Calculated properties

Task: estimate the MACE-MPA-0+D3(BJ) (machine-learned potential) result for Cs₂F₅Ni (P4/mmm) (remark: doubtful: it relaxed to a cell whose proportions differ from the given one's by over 8%).
Answer: Debye temperature derived from elastic moduli 168.5 K